Computed values

formula	system	theory	remark	result
a-Al2O3 (7.2 OH/nm²)	inhibitor layer of imidazole (bound by imidazole → imidazole*), 1.11 nm² supercell	optB88-vdW//r²SCAN+rVV10	r2SCAN+rVV10 missed its lab check on layers' densities and losses; one more molecule would fit; one patch of a glass that a learned potential made; the slab has a lower form	reaction energy per added molecule (from 0.9 to 1.8 per nm²) -1.01 eV; reaction energy per added molecule (from 1.8 to 2.7 per nm²) -0.64 eV
amorphous Si3N4 with 4.3 NH2 and 4.3 NH per nm²	inhibitor layer of hexanethiol (bound by HexSH → C6H13S* + H*, opening a bond of the surface), 1.16 nm² cell	rev-vdW-DF2//r²SCAN+rVV10	r2SCAN+rVV10 missed its lab check on layers' densities and losses; one patch of a glass that a learned potential made; sensitive to the site; the slab has a lower form; this layer may not form	reaction energy per added molecule (from 0 to 0.9 per nm²) -1.46 eV; reaction energy per added molecule (from 0.9 to 1.7 per nm²) -1.01 eV; reaction energy per added molecule (from 1.7 to 2.6 per nm²) -0.63 eV; reaction energy per added molecule (from 2.6 to 3.4 per nm²) -0.08 eV
amorphous HfO2 with 6.7 OH per nm²	inhibitor layer of trimethylamine (bound by NMe3 → NMe3*), 1.19 nm² cell	HSE06-D3(BJ)//r²SCAN+rVV10	r2SCAN+rVV10 missed its lab check on layers' densities and losses; one more molecule would fit; one patch of a glass that a learned potential made; this layer may not form	reaction energy per added molecule (from 0.8 to 1.7 per nm²) -0.70 eV; reaction energy per added molecule (from 1.7 to 2.5 per nm²) -0.62 eV
α-quartz SiO2(0001) with 9.7 geminal silanols per nm²	ordered monolayer of the aminosilane C22H49NSi (O-H* + R-SiMe2(NMe2) → O-SiMe2R* + HNMe2, R = octadecyl)	optB88-vdW on rev-vdW-DF2 geometries	not checked against measurements; a small difference, which magnifies errors	reaction energy per added molecule (on going from 1.95 to 2.44 per nm², negative if favourable) -2.2 eV; reaction energy per added molecule (on going from 2.44 to 3.25 per nm², negative if favourable) -1.0 eV
bare W(110) surface	inhibitor layer of tris(dimethylamino)(methyl)silane (bound by SiMe(NMe2)3 → SiC5H15N2* + C2H6N*), 1.48 nm² supercell	RPBE//r²SCAN+rVV10	r2SCAN+rVV10 missed its lab check on layers' densities and losses	reaction energy per added molecule (from 0 to 0.7 per nm²) -0.94 eV; reaction energy per added molecule (from 0.7 to 1.3 per nm²) 1.16 eV; reaction energy per added molecule (from 1.3 to 2 per nm²) 8.07 eV
clean TiN(100)	inhibitor layer of butylamine (bound by BuNH2 → C4H10N* + ½ H2), 1.78 nm² supercell	r²SCAN+rVV10	this method missed its lab check on layers' densities and losses	reaction energy per added molecule (from 3.9 to 4.5 per nm²) -0.85 eV; reaction energy per added molecule (from 4.5 to 5 per nm²) -1.12 eV; reaction energy per added molecule (from 5 to 5.6 per nm²) -1.02 eV
bare Ru(0001) surface	inhibitor layer of methoxytrimethylsilane (bound by SiMe3(OMe) → SiC4H11O* + ½ H2), 1.57 nm² supercell	r²SCAN+rVV10	this method missed its lab check on layers' densities and losses; a molecule has in effect broken	reaction energy per added molecule (from 0.6 to 1.3 per nm²) -1.46 eV; reaction energy per added molecule (from 1.3 to 1.9 per nm²) -1.47 eV; reaction energy per added molecule (from 1.9 to 2.5 per nm²) -0.69 eV; reaction energy per added molecule (from 2.5 to 3.2 per nm²) 1.07 eV
pristine Mo(110)	ordered monolayer of the alkyne C6H10 (R-C≡CH → RCC* + ½ H2, R = butyl)	rev-vdW-DF2	not checked against measurements; a small difference, which magnifies errors	reaction energy per added molecule (on going from 3.58 to 4.09 per nm², negative if favourable) -2.7 eV; reaction energy per added molecule (on going from 4.09 to 4.77 per nm², negative if favourable) -3.5 eV
disordered RuO2 on Ru(0001) with an OH density of 3.8 nm⁻² (ruthenium native-oxide model)	inhibitor layer of (dimethylamino)trimethylsilane (bound by SiMe3(NMe2) + H* → SiC3H9* + C2H7N), 1.57 nm² supercell	RPBE//r²SCAN+rVV10	r2SCAN+rVV10 missed its lab check on layers' densities and losses; its electronic state is in doubt; one patch of a glass that a learned potential made	reaction energy per added molecule (from 0 to 0.6 per nm²) -0.18 eV; reaction energy per added molecule (from 0.6 to 1.3 per nm²) -0.09 eV; reaction energy per added molecule (from 1.3 to 1.9 per nm²) -0.19 eV; reaction energy per added molecule (from 1.9 to 2.5 per nm²) 0.24 eV; reaction energy per added molecule (from 2.5 to 3.2 per nm²) 3.08 eV
clean anatase TiO2(101) surface	ordered monolayer of the thiol C11H24OS (R-SH → RS* + H*, R = 11-hydroxyundecyl, H* on a surface anion)	BEEF-vdW on rev-vdW-DF2 geometries	not checked against measurements; a small difference, which magnifies errors; at one density or more, protons moved, so the layer isn't quite the equation's product	reaction energy per added molecule (on going from 2.58 to 3.45 per nm², negative if favourable) -1.0 eV; reaction energy per added molecule (on going from 3.45 to 5.17 per nm², negative if favourable) -0.4 eV
bare Cu(111)	inhibitor layer of bis(dimethylamino)dimethylsilane (bound by SiMe2(NMe2)2 → SiC6H17N2* + ½ H2), 1.48 nm² cell	optB88-vdW//r²SCAN+rVV10	r2SCAN+rVV10 missed its lab check on layers' densities and losses; this layer may not form	reaction energy per added molecule (from 0 to 0.7 per nm²) -0.05 eV; reaction energy per added molecule (from 0.7 to 1.3 per nm²) -0.10 eV
pristine Ag(111)	ordered monolayer of the phosphonic acid C10H6F17O3P (R-PO(OH)2 → RPO3H* + ½ H2, R = 1H,1H,2H,2H-perfluorodecyl)	optB88-vdW on rev-vdW-DF2 geometries	not checked against measurements; a small difference, which magnifies errors	reaction energy per added molecule (on going from 2.32 to 2.78 per nm², negative if favourable) -2.8 eV; reaction energy per added molecule (on going from 2.78 to 3.47 per nm², negative if favourable) -2.5 eV